DFT results

* C11H12ClN (P21): r²SCAN+rVV10 volume 9.4 Å^3/atom
* CaScAu2Si2 (P-6m2): r²SCAN average interband ε₂ between 800 and 2500 nm 19
* Ba2Pt3SbO12 (R-3m): r²SCAN ⟨V_Bader⟩(Ba) 27.1 Å³, ⟨V_Bader⟩(Pt) 11.8 Å³, ⟨V_Bader⟩(Sb) 9.1 Å³, ⟨V_Bader⟩(O) 12.8 Å³
* monoclinic Co3ZrSi2 (C2/m): r²SCAN shortest Co–Si distance 2.19 angstrom, shortest Zr–Co distance 2.77 angstrom, shortest Zr–Si distance 2.78 angstrom
* cubic SnCo4Sc (F-43m): r²SCAN scandium 3d occupation number per atom 2.1, occupied Sc 3d band center relative to the Fermi level -2.44 eV, cobalt 3d occupation number per atom 7.7, occupied Co 3d band center relative to the Fermi level -2.82 eV, tin 5s occupation number per atom 1.4, occupied Sn 5s band center relative to the Fermi level -8.64 eV
* tetragonal Ag2Sc2Y (P4/mbm): r²SCAN plasma frequency 2.46 eV, rms Fermi velocity ⟨v_F²⟩^(1/2) 2.32 ×10⁵ m/s, λ × ρ0 20.7 ×10⁻¹⁶ Ω m², minimum plasma frequency 2.29 eV, Drude plasma energy (maximum over directions) 2.78 eV, product of bulk resistivity and mean free path (ρ0λ) along the optimal axis 18.3 ×10⁻¹⁶ Ω m²
* monoclinic C15H13HgNOS2 (Cc): r²SCAN+rVV10 enthalpy of formation -0.01 eV per atom
* trigonal Rb2CsSb2Br9 (P-3m1): r²SCAN+rVV10 energy above hull (E_hull) 9 meV atom⁻¹, atomization energy per atom 2.83 eV per atom, calculated density 4.18 g cm⁻³, DFT+SOC formation energy -1.293 eV per atom
* monoclinic In5AuTe8 (C2): r²SCAN+rVV10 electron effective mass mn* (density of states) 0.13 m0, effective DOS Nc (T = 300 K) 1.2e+18 per cm³, spacing of the two lowest CBs 0.53 eV, effective mass of a hole (m*h) 0.48 m0, hole DOS mass mdh 0.71 m0, effective valence band density of states (300 K) 1.5e+19 per cm³
* monoclinic Zn5Rh2Y4 (P2/m): r²SCAN real dielectric function ε1(633 nm) -8.6, Im(ε) at 633 nm 15
* NaAgPtF6 (P-31c): HSE theoretical smallest valence-to-conduction band separation at the same k-point 3.64 eV, theoretical Eg (with SOC) 3.57 eV, theoretical Eg^dir (with SOC) 3.65 eV
* tetragonal RuCrO4 (I41md): r²SCAN mean-field transition temperature TMF 534 K, θCW -598 K, magnon band width 176 meV